[DFT-PBEsol] ZrN (space group P6₃/mmc), (10-10) surface plane, 5.5-Å-thick slab: density of states within about 0.2 eV of the Fermi level = 0.435 states/eV per atom
[DFT-PBE] PdNi (space group R-3m): density of states within about 0.2 eV of the Fermi level = 1.549 states/eV per atom, mean Fermi velocity = 2.926 10⁵ m/s, spin polarisation near the Fermi level = -79.08 %, largest spin moment on one atom = 0.815 μB